First-principles data

## ordered PbS0.5Se0.25Te0.25 (space group Pm), neutral vacancy on the lead sublattice (next to 1 S, 4 Se and 1 Te), 32-atom supercell, referenced to the pure elements
SevenNet-0 (machine-learned potential) results
remark: doubtful: it includes the strain energy of another functional's geometry
defect formation energy: 1.20 eV

## Ga5Ti2 (space group P4/mbm)
PET-OMat-S (machine-learned potential) results
energy of formation: -0.39 eV/atom

## niobium(IV) telluride (space group P63/mmc), 2D slab, 1-layer slab
HSE06+D3(BJ) results
work function: 4.74 eV

## HfNbTi3C5 (space group I4mm), (110) surface, 4.4 Å film
PBEsol results
work function: 3.66 eV

## TiFeP (space group P-62m), (10-10) surface, 5.1 Å film
PBEsol+DMFT results
largest lasting moment of a d shell in the paramagnet: 1.365 μB
largest instantaneous moment of a d shell: 2.109 μB
mass enhancement of the quasiparticles: 2.032

## GaAl2Mn (space group P42/mnm)
PBEsol results
volume: 15.9 Å³/atom

## niobium(IV) selenide (space group P63/mmc), arsenic substitutional on niobium (site 1 of 2), 1/12 substitution
HSE06+D3(BJ) results
density of states within about 0.4 eV of the Fermi level: 0.514 states/eV per atom

## paramontroseite vanadium(IV) oxide (space group Pnma), (100) face, film thickness 18.5 Å
WC results
density of states within about 0.2 eV of the Fermi level: 0.402 states/eV per atom
spin polarisation near the Fermi level: 99.73 %
largest spin moment on one atom: 1.106 μB

## W3SnS4Se4 (space group Pm)
rVV10 results
density of states within about 0.4 eV of the Fermi level: 0.238 states/eV per atom

## ordered CuAlS0.5Te1.5 (space group C2), antimony substitutional on sulfur, 1/4 substitution
LDA results
remark: doubtful: it includes the strain energy of another functional's geometry
substitution energy: 2.30 eV

## full-Heusler GaCo2Hf, neutral vacancy on the gallium sublattice, periodic cell with 32 atoms
r2SCAN results
density of states within about 0.4 eV of the Fermi level: 0.542 states/eV per atom
spin polarisation near the Fermi level: 28.64 %
net spin moment of the cell: 5.794 μB
largest spin moment on one atom: 0.644 μB

## RhMnAs (space group P63mc), neutral arsenic-on-manganese antisite, periodic cell with 36 atoms
r2SCAN results
mean outward shift of the defect site's first shell of neighbours: 0.030 Å
largest shift of a host atom: 0.126 Å